Computed values

At the r2SCAN+rVV10 level, the 121Sb Mössbauer spectrum of Tl5SbSe6 [C2/m] shows a δ_IS (Sb, rel. to InSb) of -7.37 mm/s, a nuclear quadrupole coupling constant of antimony of -0.67 mm/s, a principal EFG component V_zz at the Sb site of 1.53 ×10²¹ V/m² and an asymmetry parameter of the electric field gradient at Sb of 0.03.
At the HSE level, Ba3FeSb2O6 [C2/m] shows a calculated VBM–CBM gap of 0.00 eV.
According to r2SCAN+rVV10, PdBi4 [P4/nbm] (remark: metallic, and in good metals electrons carry most of the heat) has a bulk/shear modulus ratio of 4.81, a compressional wave velocity of 2.70 km s⁻¹, a shear wave velocity of 1.09 km s⁻¹, a mean sound velocity v_m of 1.24 km s⁻¹, a θ_Debye of 121 K and a minimum lattice thermal conductivity κ_min of 0.30 W m-1 K-1.
According to r²SCAN, Sc2AgAu2Zn3 [P-4m2] has a width of the energy range where the principal components of Re ε differ in sign of 0.00 eV and a mean imaginary part of the interband dielectric function from 800 to 2500 nm of 36.
At the r²SCAN level, Ba2ZnGe2 [C2/m] shows a mean Bader basin volume V_Bader of Ba of 28.8 Å³, a mean Bader basin volume V_Bader of Zn of 20.8 Å³ and a mean Bader basin volume V_Bader of Ge of 31.8 Å³.
At the r²SCAN level, LaY14Sc [P4/mmm] shows a magnetization of 0.003 T and an electron spin polarisation at ε_F of 15 %.
According to r²SCAN, Bi2AlSe4Br [C2/m] has a r2SCAN-calculated gap in the absence of spin-orbit effects of 1.62 eV.
According to r2SCAN+rVV10, Tl3PS4 [Pnma] has a stiffness matrix element C11 of 35.4 GPa, a stiffness matrix element C12 of 17.5 GPa, a stiffness matrix element C13 of 16.6 GPa, a stiffness matrix element C22 of 32.4 GPa, a stiffness matrix element C23 of 17.6 GPa and a stiffness matrix element C33 of 39.5 GPa.
At the r2SCAN+rVV10 level, Y4PSe2 [R-3m] shows a volume scaling exponent of the magnetic moment of -0.44 and a K of 73.6 GPa.
According to r2SCAN+U, CeB2O4F [Pbca] has a mean Bader basin volume V_Bader of Ce of 16.9 Å³, a mean Bader basin volume V_Bader of B of 1.6 Å³, a mean Bader basin volume V_Bader of O of 15.1 Å³ and a mean Bader basin volume V_Bader of F of 13.7 Å³.
According to r2SCAN+rVV10 shifted to the HSE06 gap, RbPtPaTe3 [Cmcm] has a long-wavelength limit of the optical refractive index n_∞ of 3.21, an ion-clamped dielectric constant of 10.3, an index of refraction at 589 nm of 3.01, a double refraction at long wavelengths of 0.717, a birefringence Δn at 589 nm of 0.735 and a direct absorption onset at α = 1 μm⁻¹ of 1.19 eV.
According to r²SCAN, La2HfPt4Ge3 [P-4m2] has a mean imaginary part of the interband dielectric function from 800 to 2500 nm of 30.
According to r2SCAN+rVV10, VS2 [R3m] has a total magnetic moment per atom of 0.00 Bohr magnetons per atom.
According to r²SCAN, PuIr2Si2 [P4/nmm] has a N(E_F) with SOC of 0.85 per eV per atom.
At the r²SCAN level, Ca2Rh5Si4 [Fmmm] shows an unscreened free-carrier plasma energy ħω_p of 4.28 eV, a smallest principal value of unscreened ħω_p of 2.37 eV, a lowest volume plasmon energy E_p of 18.30 eV, a LSPR quality factor −ε′/ε″ (λ = 633 nm) of 0.15, a total solar absorptance of an opaque surface of 44 % and a visible light transmittance of a 10 nm film of 37 %.
According to r²SCAN, Sc8ZrN6 [R-3] has a per-atom electron population of the occupied Sc(3d) states of 1.6, an occupied Sc 3d band centre relative to E_F of -2.73 eV, a per-atom electron population of the occupied Zr(4d) states of 2.5, an occupied Zr 4d band centre relative to E_F of -3.62 eV, a per-atom electron population of the occupied N(2p) states of 4.2 and an occupied N 2p band centre relative to E_F of -4.43 eV.